Computed values

ωB97M-V/SMD//B3LYP-D4 with no outer waters gives aqueous [FeF5(H2O)]²⁻ (octahedral, sextet) a Fe IAO atomic charge of 1.98 e, a mean IAO charge of the coordinated fluorine atoms of -0.81 e, a net charge on the water ligand from IAO population analysis of 0.05 e, an intrinsic atomic orbital (IAO) charge of the most positive hydrogen of 0.422 e and a net spin population (α − β) on Fe of 4.37.
r²SCAN + Boltzmann transport predicts that B2 ScPd (remark: this method missed its lab check) has an electron-phonon resistivity ρe-ph at T = 295 K of 10.2 μΩ·cm, an electron-phonon resistivity ρe-ph at T = 373 K of 13.1 μΩ·cm and an electron-phonon resistivity ρe-ph at T = 673 K of 23.6 μΩ·cm.